CuAu (space group Pm3̄m) by DFT-r2SCAN -> reflectance (450 nm) 54 %, reflectance (550 nm) 68 %, reflectance (633 nm) 78 %, reflectance (650 nm) 81 %
La₃Pt₂ (space group R3̄) by DFT-r2SCAN -> reflectance (450 nm) 39 %, reflectance (550 nm) 56 %, reflectance (633 nm) 63 %, reflectance (650 nm) 64 %
La₂Pd₃Al₅ (space group Ibam) by DFT-r2SCAN -> reflectance (450 nm) 50 %, reflectance (550 nm) 48 %, reflectance (633 nm) 52 %, reflectance (650 nm) 53 %
hcp Au (space group P63/mmc) by DFT-r2SCAN -> reflectance (450 nm) 51 %, reflectance (550 nm) 52 %, reflectance (633 nm) 81 %, reflectance (650 nm) 87 %
La₂Mg₄NiCu (space group Amm2) by DFT-r2SCAN -> reflectance (450 nm) 60 %, reflectance (550 nm) 65 %, reflectance (633 nm) 65 %, reflectance (650 nm) 65 %
La₂CuSn₃ (space group Fmmm) by DFT-r2SCAN -> reflectance (450 nm) 46 %, reflectance (550 nm) 48 %, reflectance (633 nm) 50 %, reflectance (650 nm) 51 %
Au₄SnSb (space group P1) by DFT-r2SCAN -> reflectance (450 nm) 69 %, reflectance (550 nm) 68 %, reflectance (633 nm) 68 %, reflectance (650 nm) 68 %
Yb₅Pt₃ (space group P6₃/mcm) by DFT-r2SCAN -> reflectance (450 nm) 58 %, reflectance (550 nm) 60 %, reflectance (633 nm) 56 %, reflectance (650 nm) 56 %
Ti2GeSi (space group Amm2) by DFT-r2SCAN -> reflectance (450 nm) 43 %, reflectance (550 nm) 50 %, reflectance (633 nm) 52 %, reflectance (650 nm) 53 %
CaYCu₄Si₄ (space group P4/mmm) by DFT-r2SCAN -> reflectance (450 nm) 42 %, reflectance (550 nm) 46 %, reflectance (633 nm) 46 %, reflectance (650 nm) 47 %
KLi₂Ga₂Ge₂ (space group R3̄m) by DFT-r2SCAN -> reflectance (450 nm) 44 %, reflectance (550 nm) 44 %, reflectance (633 nm) 44 %, reflectance (650 nm) 44 %
La4YCu5 (space group P4/mmm) by DFT-r2SCAN -> reflectance (450 nm) 53 %, reflectance (550 nm) 47 %, reflectance (633 nm) 49 %, reflectance (650 nm) 51 %